Compound & Space group & Case & Functional & Remark & Result \\
\hline
orthorhombic VPtNi & Imm2, orthorhombic & uniaxially strained by -2% along [100] & MACE-MPA-0 (machine-learned potential) & - & energy relative to the unstrained cell 4.833 meV/atom; uniaxial stress, positive in tension -6.144 GPa \\
cubic LaH₃ & Fm-3m, cubic & uniaxially strained by -0.5% along [110] & MACE-MPA-0 (machine-learned potential) & without LO-TO splitting & top optical phonon 960 cm⁻¹ \\
monoclinic ordered Na₀.₅Li₀.₅AlO₂ & Pc, monoclinic & (100) in-plane biaxial strain of -2% & HSE06@PBE & - & calculated smallest direct gap 6.186 eV \\
rhombohedral ordered LiTa₀.₅Nb₀.₅O₃ & R3, rhombohedral & uniaxially strained by -3% along [11-20] & PBEsol & - & mean transverse strain 0.705 % \\